At the harmonic transition-state theory on RPBE//rev-vdW-DF2 level, the surface step MoCl5* + H* ⟶ MoCl4* + HCl* on Mo5Si3(110) terminated by Si (remark: only an estimate, as no saddle converged; further bonds break past the saddle) shows a lg(kf/s⁻¹) at 200 °C, site-normalised, unit coverages of -8.8, a lg(kf/s⁻¹) at 300 °C, site-normalised, unit coverages of -4.6 and a lg(kf/s⁻¹) at 400 °C, site-normalised, unit coverages of -1.7.
According to ωB97X-D3(BJ), the bimolecular gas-phase exchange RhF6 + Al(CH3)2Cl → RhClF5 + Al(CH3)2F has a distance between the newly bonded Rh and Cl atoms in the first product of 2.37 Å, a MBO(Rh–Cl) for the new bond in the first product of 0.64, a Hirshfeld charge of Rh in the first product of 0.86 e, an Al-F distance (new bond, second product) of 1.67 Å, a Mayer bond order of the new Al-F bond in the second product of 1.06 and a charge on the aluminum centre in the second product by Hirshfeld partitioning of 0.65 e.
At the r²SCAN-D4//ωB97X-D3(BJ) level, the gas-phase ion-pair formation e⁻ + ZnMe(hfac) → Zn(hfac)⁻ + CH3⁺ + e⁻ (hfac: hexafluoroacetylacetonato) (remark: not checked against measurements) shows a thermochemical threshold at 0 K of 10.85 eV.
According to HSE06-D3(BJ)//r²SCAN+rVV10, the reaction Hf(NMe2)2* + 2 F* → Hf vacancy + HfF2(NMe2)2(g) at a top Hf atom (originally bonded to 6 F) on amorphous HfF4 (1.39 nm² slab cell) (remark: not checked against measurements; one site of one small amorphous model) has a desorption energy (E_des) of the etch product of 3.04 eV.
At the B3LYP-D4/C-PCM with 12 explicit outer waters level, [Mn(NH3)(H2O)5]³⁺ dissolved in water (octahedral, S = 2) shows an avg. d(Mn–NH3) of 2.015 Å, an average Mn–OH₂ bond length of 2.067 Å, a total number of HBs donated to the outer solvating waters of 11 and a number of H-bonds accepted by the solute from the outer waters of 2.
At the PBE0-D3(BJ)//ωB97X-D3(BJ) level, the gas-phase ligand exchange ScCp3 + Al(CH3)3 → Sc(CH3)Cp2 + Al(CH3)2Cp (remark: not checked against measurements) shows a ΔrH(298 K) of 48.4 kJ/mol.
According to r²SCAN+rVV10, In_Se point defect in suspended monolayer 2H-WSe2 has a stable charge state at midgap Fermi level of 0.00 e.
According to HISS, substitutional C on the Si site (C_Si) in alpha-quartz SiO2 (P3221, trigonal) (spin state with total moment 1 μB for defect charge +1 and 0 μB for defect charge 0) (remark: such values missed their lab check) has a vertical emission energy for radiative electron capture at charge state +1 of 4.42 eV and a vertical absorption energy for exciting a valence band electron to the defect at charge +1 of 4.55 eV.
According to G0W0 from r²SCAN + r²SCAN relaxation energies, interstitial As (As_i) in zinc-blende Ge0.5Si0.5 (F-43m, cubic) (remark: a lower state may be missing; not converged with the cell's size; not checked against measurements) has a donor level (+/0) above Ev of 0.53 eV and an acceptor level (0/−) above Ev of 0.83 eV.
According to optB88-vdW//rev-vdW-DF2, the reaction Co(NO)* → Co* + NO* on Co/Si-terminated CoSi(100) precovered with 15.4 Si per nm² (1.17 nm² cell) (remark: the same calculation in rev-vdW-DF2 missed its lab check on clean surfaces' barriers; the surface itself rearranges; the layer rearranges into a higher form than its reference, and a lower one may exist; the program warned about an electronic state) has a reverse activation barrier from the separately adsorbed products of 1.83 eV.
At the r²SCAN on r²SCAN+rVV10 geometries level, intact adsorbed TiBr4 on bare (110) face of NiAl (adsorbed at an areal density of 1.08/nm²) shows a work function after adsorption of 4.84 eV.
At the ωB97M-V/SMD//B3LYP-D4 with no outer waters level, [Cu(NH3)(H2O)4]2+ in water (square pyramidal, doublet) shows a HOMO energy of -11.360 eV, a LUMO energy (may be a diffuse state) of -1.139 eV, a ΔE_solv (continuum model) of -935.1 kJ/mol and a molecular dipole moment referenced to the center of mass of 4.75 D.
According to r²SCAN+rVV10, the etch step SF6(g) → F (on 1 Zr) + F (on 2 Zr) + SF4 (on 1 Zr), where the SF4 is held only through its F, with no bond from its S to the surface (SF6 breaking its S-F bond) on adsorbate-free m-ZrO2(-111) (1.33 nm² slab cell) (remark: not checked against measurements) has a ΔE_ads before reaction (negative if bound) of -0.44 eV.
According to LAK on r²SCAN geometries, a Zn atom (bonded to 5 O at 1.96 to 2.49 Å) in amorphous In-Ga-Zn oxide (In:Ga:Zn = 2:1:2) (defect-free, quenched sample 4) (remark: such values missed their lab check; a learned potential made the glass) has a ⁶⁷Zn NQCC (C_Q) of -20.1 MHz.
At the r²SCAN+rVV10 level, wurtzite ZnO with Be on 8.33% of the cation sites (stress-free, one quasi-random Zn44Be4O48 cell, single domain) (remark: not checked against measurements) shows a C11 of 221 GPa, a C12 of 133 GPa, a C13 of 118 GPa, a C33 of 234 GPa and a C44 of 41 GPa.
According to scalar-relativistic r²SCAN, an isolated pair of neutral Br and Pd atoms (lowest electronic state found, spin-unrestricted) has an expectation value of the S² operator with the atoms 2.2 Å apart of 0.75.